Simulation summary

formula  space group  case  method  remark  result
monoclinic tin platinum sulfide Sn2PtS6  No. 12  -  r2SCAN+D3(BJ)  -  computed band gap Eg 1.54 eV
monoclinic hafnium zirconium vanadium sulfide HfZrV2S8  No. 12  two-dimensional (2D) nanosheet, 1 layer  r2SCAN+D3(BJ)  -  cleavage energy 0.40 J/m^2
CaNiAsN  P4/nmm  Ba substituting for Ca, 1 in 8  HSE  -  electronic density of states near the Fermi level (within about 0.4 eV) 0.302 states/eV per atom
alpha-O3W  No. 130  (1 0 1)-oriented surface, 11.0 Å film  GGA-PBEsol  -  mean nearest-neighbour distance 1.795 Å; film thickness t from the outermost nuclear positions 9.953 Å; minimum atomic pair distance r_min 1.727 Å
monoclinic magnesium hafnium oxide Mg2HfO4  No. 12  (1 0 0)-oriented surface, 5.3 Å film  HISS+SOC  doubtful: it includes the strain energy of another functional's geometry  surface formation energy 0.81 J/m^2
tetragonal intermetallic MoRu2Ni2  No. 107  (1 1 0)-oriented surface, 3.7 Å film  v2-sregTM  -  electronic density of states near the Fermi level (within about 0.2 eV) 1.434 states/eV per atom
orthorhombic CaN2Si  No. 33  germanium atom occupying a nitrogen lattice site (site 2 of 2), 1 in 16  BLYP  doubtful: it includes the strain energy of another functional's geometry  substitution energy E_sub 5.29 eV
monoclinic Cd3S2Te  No. 8  zinc atom occupying a cadmium lattice site (next to 3 S and 1 Te), 1 in 15  HSE  -  computed largest gap near EF 1.415 eV; computed energy gap between occupied and unoccupied states 1.415 eV
CaCo4In6  I-42m  (001) surface, 4.8 Å film  GGA-PBEsol  -  surface formation energy 1.32 J/m^2
tetragonal AlC2Fe2GaLa4  No. 139  -  vdW-DF-C09  -  electronic density of states near the Fermi level (within about 0.4 eV) 0.815 states/eV per atom; degree of spin polarisation around EF -10.07 %; largest on-site spin moment 1.056 Bohr magnetons
rhombohedral intermetallic Mg4Pt2Ag  No. 166  cadmium atom occupying a silver lattice site, 1 in 4  SevenNet-l3i5 (machine-learned potential)  -  substitution energy E_sub -0.03 eV
orthorhombic GeLu2O7Sn  No. 74  -  GGA-PBEsol  -  onset energy of strong light absorption (abs. coeff. 10/μm) 4.555 eV; reflectance at 589 nm 14.10 %; index of refraction n for 589 nm light 2.203; imaginary part of the refractive index at 589 nm 0.000; index of refraction n for 193 nm light 2.844; imaginary part of the refractive index at 193 nm 0.934